Simulation summary

PBE+D4 predicts that lithium copper oxide (LiCu7O4) [C2/m] has a calculated smallest valence-to-conduction band gap at the same k-point of 0.963 eV.
DFT (PBE) gives AlBN2 [P3m1] (at 8 GPa) a conduction-band effective mass of 0.50 m_0.
PET-MAD-S 1.6 (machine-learned potential) gives Cd5Zn5S2Se8 [Cm] (remark: without LO-TO splitting) a top zone-centre optical mode of 305 cm-1.
DFT (PBE) gives magnesium cadmium zinc oxide (MgCdZn2O4) [P3m1] a cell volume per atom of 13.4 Å^3/atom.
B3LYP+D3(BJ)-ATM gives a sheet of In4TeSeS2 a calculated band gap of 2.35 eV.
PBE+D3(BJ) predicts that BiSb3Te6 [Cm] has a cell volume per atom of 32.0 Å^3/atom.
r2SCAN+D3(BJ) gives cadmium aluminum tin oxide (CdAl2SnO6) [P-3m1] a cell volume per atom of 11.5 Å^3/atom.
WC gives Hg3Bi2 intermetallic [Pn-3m] a calculated band gap of 0.00 eV.
DFT (PBEsol) gives AgLiS [Pnma] a cell volume per atom of 18.2 Å^3/atom.
PET-OMat-S (machine-learned potential) predicts that Mn3Au3O8 [R32] has a frequency of the lowest Γ-point optical mode (negative values denote imaginary frequencies) of -101.1 cm-1.
DFT (PBEsol) gives titanium selenide (TiSe2) [P4_2/nmc] (fixed ZrSe2 cell) (remark: doubtful) a N(E) within ~0.2 eV of EF of 0.306 states/eV per atom.
DFT (PBE) predicts that Ge2BiSb3Se8 [C222] has a cell volume per atom of 27.5 Å^3/atom.